First-principles data

According to r²SCAN+rVV10, Mn3PS8 (R-3m) has a Mn 3d orbital occupancy per atom of 5.3, a centroid of the occupied Mn 3d PDOS (E_VBM = 0) of -3.64 eV, a P 3p orbital occupancy per atom of 2.8, a S 3p orbital occupancy per atom of 4.5 and a centroid of the occupied S 3p PDOS (E_VBM = 0) of -3.54 eV.

At the r²SCAN level, cubic Ga3FeBa (Pm-3m) shows a Ga 4p orbital occupancy per atom of 2.2 and an occupied Ga 4p band center relative to the Fermi level of -2.81 eV.

According to r²SCAN, Zr4AlAs (P4/mcc) has an optical reflectivity R at 450 nm of 51 %, an optical reflectivity R at 550 nm of 55 %, an optical reflectivity R at 633 nm of 55 % and an optical reflectivity R at 650 nm of 55 %.

At the HSE level, D03 Fe3Cr shows a computed electronic band gap of 0.00 eV.

According to r²SCAN, melilite-type Be2Eu2SiO7 has an effective mass of electrons in the (001) plane of 9.2 mₑ and an electron effective mass along the c axis of 42 mₑ.

According to r²SCAN+U, TlCr(SO4)2 (P-3) has an average spin moment m_s per Cr site including the moments it induces of 3 μB.

According to r²SCAN+rVV10, monoclinic C4H14CdCl2N2O5S (P2_1) has a m*_DOS (electrons) of 0.81 mₑ, an effective density of states in the conduction band at 300 K of 1.8e+19 cm⁻³, an energy separation to the next conduction band of 0.80 eV, an effective mass (holes) of 4.8 mₑ, a valence-band density-of-states effective mass of 8.8 mₑ and a N_V (300 K) of 6.6e+20 cm⁻³.

At the r²SCAN+rVV10 level, orthorhombic C13H11ClCuN3 (Cmc2_1) shows a K/μ of 2.52, a v_l of 3.56 km s⁻¹, a sound velocity v_T (shear mode) of 1.81 km s⁻¹, a v_m of 2.03 km s⁻¹, a T_Debye of 283 K and a minimal lattice thermal conductivity (k_min) of 0.87 W/mK.

At the r²SCAN level, Ba3Ga4 (Immm) shows a density of states at the Fermi energy of 0.82 per eV per atom.

According to r²SCAN, tetragonal Ir2HfScLa (I-4m2) has a Hf 5d orbital occupancy per atom of 2.9, an occupied Hf 5d band center relative to the Fermi level of -2.55 eV, an Ir 5d orbital occupancy per atom of 8.0 and an occupied Ir 5d band center relative to the Fermi level of -3.03 eV.

According to r²SCAN+rVV10, BaAcAgS3 (Cmcm) has an electron effective mass along [100] of 0.48 mₑ, a m_e* along b of 0.88 mₑ and an electron effective mass along the c axis of 1.1 mₑ.

At the r²SCAN level, AgCuNp2O8 (P-1) shows a Np–O nearest-neighbor distance of 1.89 Å, a Cu–O nearest-neighbor distance of 1.95 Å and an Ag–O nearest-neighbor distance of 2.05 Å.